DFT results

## orthorhombic Mg2AsN3 (space group Cmc21, #36), substitutional P on the N site (next to 1 As), 1 of 24 replaced
PBEsol0 results
remark: doubtful: the cell isn't fully relaxed
calculated widest DOS gap near the Fermi level EF: 4.265 eV
calculated energy of the lowest unoccupied state relative to the highest occupied state: 4.265 eV

## trigonal CsYSnCl6 (space group P312, #149)
optB86b-vdW results
remark: doubtful: it relaxed to a cell whose proportions differ from the given one's by over 8%
calculated widest DOS gap near the Fermi level EF: 3.800 eV
calculated energy of the lowest unoccupied state relative to the highest occupied state: 3.800 eV

## tetragonal ordered Ga0.25Al0.75P0.5As0.5 (space group P-4m2, #115), substitutional In on the Al site (next to 4 As), 1 of 12 replaced
r²SCAN0 results
calculated widest DOS gap near the Fermi level EF: 2.974 eV
calculated energy of the lowest unoccupied state relative to the highest occupied state: 2.974 eV

## orthorhombic MgVO3 (space group Cmcm, #63), substitutional Se on the O site (2-fold site), 1 of 18 replaced
LDA results
remark: doubtful
calculated widest DOS gap near the Fermi level EF: 1.198 eV